Calculated properties

r²SCAN+SOC run on Yb-Pd-Li compound YbPdLi4 (F-43m) (remark: doubtful) finished: mean density of states in a window of roughly ±0.2 eV centred on E_F = 1.669 states/eV per atom
PBEsol run on ScCuIn (F-43m), on the lattice of ScZnIn finished: mean density of states in a window of roughly ±0.2 eV centred on E_F = 1.188 states/eV per atom, mean Fermi speed = 2.693 10⁵ m/s, directionally averaged bare plasma frequency = 3.709 eV, product of resistivity and electron mean free path, averaged over directions = 12.80 10⁻¹⁶ Ω m²
BEEF-vdW run on Ti-Ag-Au compound TiAgAu (I4mm) finished: mean density of states in a window of roughly ±0.2 eV centred on E_F = 0.599 states/eV per atom, mean Fermi speed = 2.754 10⁵ m/s, spin polarisation in the vicinity of the Fermi level = 39.26 %, elastic modulus C11 = 122.6 GPa, elastic modulus C12 = 131.8 GPa, elastic modulus C13 = 85.10 GPa
rev-vdW-DF2 run on ThSi2-type YSi2 (I4_1/amd), biaxially strained by +1.5% in the (001) plane, cell otherwise fixed finished: mean density of states in a window of roughly ±0.2 eV centred on E_F = 0.410 states/eV per atom, total energy per atom referenced to zero strain = 4.859 meV atom⁻¹, mean in-plane stress σ_∥ (positive = tensile) = 2.622 GPa
r²SCAN+SOC run on ordered Mg1.5Cd0.5Cu (P4/mmm) finished: mean density of states in a window of roughly ±0.2 eV centred on E_F = 0.269 states/eV per atom
optB88-vdW run on Nb2WCN2 (Amm2), under +1.5% shear between [010] and [001] finished: mean density of states in a window of roughly ±0.2 eV centred on E_F = 0.179 states/eV per atom, total energy per atom referenced to zero strain = 1.434 meV atom⁻¹, shear stress τ = 2.863 GPa
r2SCAN run on Hf-Pd-Zn compound HfPd2Zn (P6_3/mmc) finished: mean density of states in a window of roughly ±0.2 eV centred on E_F = 0.483 states/eV per atom
r2SCAN run on lanthanum scandium selenide (LaScSe2) (R3m), fixed YScSe2 cell finished: mean density of states in a window of roughly ±0.2 eV centred on E_F = 0.339 states/eV per atom, mean Fermi speed = 3.508 10⁵ m/s, directionally averaged bare plasma frequency = 2.406 eV, product of resistivity and electron mean free path, averaged over directions = 36.89 10⁻¹⁶ Ω m², bulk resistivity × MFP, basal plane = 32.15 10⁻¹⁶ Ω m², ρ × λ parallel to the c axis = 52.35 10⁻¹⁶ Ω m²
HSE06 run on tantalum nickel silicide (TaNiSi) (F-43m), at 15 GPa finished: mean density of states in a window of roughly ±0.2 eV centred on E_F = 0.493 states/eV per atom, mean Fermi speed = 5.268 10⁵ m/s
HSE06 run on La-Ir-Ga compound LaIrGa3 (I4mm), fixed LaNiGa3 cell finished: mean density of states in a window of roughly ±0.2 eV centred on E_F = 0.462 states/eV per atom
SCAN run on manganese platinum germanide (Mn2PtGe) (P4/mmm), -3.6% [100] uniaxial strain, lateral dimensions fixed finished: mean density of states in a window of roughly ±0.2 eV centred on E_F = 0.611 states/eV per atom, mean Fermi speed = 4.156 10⁵ m/s, spin polarisation in the vicinity of the Fermi level = 1.12 %, maximum site-projected spin moment = 3.806 Bohr magnetons
HSEsol+SOC run on SrIn4Bi2 (C2/m), on the lattice of BaIn4Bi2 finished: mean density of states in a window of roughly ±0.2 eV centred on E_F = 0.475 states/eV per atom
HSE06 run on Ba-Na-La compound BaNa2La (P4/mmm), fixed BaCa2La cell finished: mean density of states in a window of roughly ±0.2 eV centred on E_F = 1.456 states/eV per atom, mean Fermi speed = 2.370 10⁵ m/s
rSCAN run on MoGe (P4/nmm) finished: mean density of states in a window of roughly ±0.2 eV centred on E_F = 0.294 states/eV per atom, mean Fermi speed = 4.350 10⁵ m/s
LDA (VWN) run on Pt-Ag-Cu compound PtAg2Cu4 (I4/mmm) finished: mean density of states in a window of roughly ±0.2 eV centred on E_F = 0.333 states/eV per atom
HSE06 run on Mo-Ir-Rh compound Mo2IrRh (I4/mmm) finished: mean density of states in a window of roughly ±0.2 eV centred on E_F = 0.371 states/eV per atom, mean Fermi speed = 9.132 10⁵ m/s